Calculated properties

Q: What does DD-r2SCAN give for substitutional Na on the Hf site in monoclinic HfO2 (space group P21/c) (total magnetization (μB): 0 for q = -1, 1 for q = -2) (remark: one charge is never the lowest (negative U); one vibration describes it poorly; such values missed their lab check)?
A: The energy of the effective phonon mode at charge -1, 1D configuration coordinate for the -1/-2 transition is 62 meV, the S (q = -2, from the q = -1 geometry) is 91 and the energy of the effective phonon mode at charge -2, 1D configuration coordinate for the -1/-2 transition is 52 meV.

Q: What does HSE06 give for substitutional N on the O site in ZnGaInO4 (space group P2/m) (ordered-cation cell, O site, neighbours 2 Ga + 2 Zn, d_avg = 2.03 Å, M = 2 μB (q = +1), M = 1 μB (q = 0), metastable at q = +1) (remark: one charge is never the lowest (negative U); such values missed their lab check)?
A: The energy of the effective phonon mode at charge +1, 1D configuration coordinate for the +1/0 transition is 27 meV, the Franck–Condon relaxation energy in charge state 0 after a vertical transition from charge state +1 is 0.84 eV, the S (q = 0, from the q = +1 geometry) is 23, the energy of the effective phonon mode at charge 0, 1D configuration coordinate for the +1/0 transition is 30 meV and the emission linewidth at 0 K for electron capture by the +1 charge state is 0.46 eV.